With r2SCAN meta-GGA, we obtain for a sheet of ZrReS4 (remark: doubtful) a lattice constant a of 3.318 Å.

Calculations on Ta3Cr2Mo4 (P-3m1) (+1.5% uniaxial strain along [1-100]) with optB88-vdW yield a density of states within about 0.2 eV of the Fermi level of 0.620 states/eV per atom.

With DFT (PBEsol), we obtain for CdZnCu2Mg4Ba2 (P4mm) an energy of formation of -0.1 eV/atom.

With r2SCAN meta-GGA, we obtain for U2Co2Ga (P4/mbm) (remark: doubtful: it includes the strain energy of another functional's geometry) an energy of formation of -0.2 eV/atom.

With QSGW, we obtain for WHfAg2O6 (Fm-3m) a calculated smallest direct gap of 3.683 eV.

With DFT (PBEsol), we obtain for GaPt2Fe (I4/mmm) a magnetocrystalline anisotropy per volume (positive for an easy axis) of -7.514 MJ/m³, an orbital moment of the most magnetic element of 0.021 μB, a Poisson's ratio (Hill average) of 0.352, a longitudinal speed of sound in a polycrystal of 4.529 km/s, a transverse speed of sound in a polycrystal of 2.163 km/s and an elastic Debye temperature of 301.1 K.

With r2SCAN meta-GGA, we obtain for Al7As4Sb3 (R3) a density of 3.969 g/cm³, a mean distance to the nearest neighbour of 2.509 Å, a lattice constant a of 11.01 Å, a lattice constant c of 10.20 Å and a mean distance from the Al site to its 4 nearest neighbours of 2.553 Å.

Calculations on CuCrO4 (Cmcm) (+0.8% uniaxial strain along [100]) with r2SCAN meta-GGA (remark: doubtful: this method may have relaxed the cell to another structure than the given one) yield a volume of 12 Å³/atom.

Calculations on Cr2FeTe4 (C2/m) with rMS-RPBEl yield a density of states within about 0.2 eV of the Fermi level of 0.327 states/eV per atom, a spin polarisation near the Fermi level of 25.64 % and a largest spin moment on one atom of 3.175 μB.

With r2SCAN meta-GGA, we obtain for AlInSc3N5 (R3m) (biaxial ε∥ = +0.75%, (10-10) plane) a hole mass (harmonic mean over directions) of 0.649 m_e, an energy relative to the unstrained cell of 1.555 meV/atom and a mean in-plane stress, positive in tension of 3.287 GPa.

With MS-PBEl, we obtain for Ag3Ir2Sc3 (P-62m) an energy of formation of -0.5 eV/atom.

With DFT (PBEsol), we obtain for Zr3Sc6SO2 (C2/m) a density of states within about 0.4 eV of the Fermi level of 0.956 states/eV per atom.

With DFT-LDA, we obtain for PdPtCoSi3 (P4mm) (at 20 gigapascals) a density of states within about 0.2 eV of the Fermi level of 0.460 states/eV per atom.

With HSE06+D3(BJ), we obtain for Ti3S3SeTe2 (Cm) a calculated smallest direct gap of 0.799 eV.

With r2SCAN meta-GGA, we obtain for Cu3Co2Mo3 (R32) (remark: doubtful: a missing or small moment may come from starting with too little spin, or none) a density of 9.517 g/cm³, a mean distance to the nearest neighbour of 2.459 Å, a lattice constant a of 6.921 Å, a lattice constant c of 7.525 Å and a mean distance from the Co site to its 12 nearest neighbours of 2.654 Å.

With r²SCAN+D3(BJ), we obtain for AsNO (I212121) a mean electron mass of 0.50 m_e.